P3 Sn1 (R-3m) by r2SCAN + spin-orbit coupling (remark: The undoped crystal's own electrons and holes change the coefficient by 10 μV/K or more up to 10²¹ per cm³ at 300 K, up to 10²¹ at 600 K and up to 10²¹ at 900 K, and the second set's often at heavier doping and lower temperature too. Those values hang on the overlap, and on giving electrons and holes the same relaxation time. r2SCAN can close a real gap. HSE06 gives these bands no gap) => n<sub>i</sub> at 300 K 2.7e+21 cm⁻³, n<sub>i</sub> at 600 K 2.7e+21 cm⁻³, n<sub>i</sub> at 900 K 2.7e+21 cm⁻³
In2 Te6 Zn3 (R3), at a temperature of 600 K by r2SCAN+rVV10 => median phonon MFP for thermal transport 45 nm, median heat-carrier speed 1.6 km s⁻¹, median phonon lifetime (heat-carrying modes) 27 ps